First-principles data

PBEsol run on Q³ α-cristobalite SiO₂(101) surface (4.9 SiOH nm⁻²), band of the O-H stretch of OH bonded to Ta (3 modes per cell) at the reacting site before the step Ta-O-H* + HfCl4 → Ta-O-HfCl3* + HCl (earlier: TaCl5 binds at O-H and loses Cl as HCl, then H2O replaces the grafted group's Cl with OH, releasing HCl (four times)), 1.6 nm² per periodic cell (remark: not checked against measurements) finished: surface-normal component of the infrared intensity per cell = 94 km/mol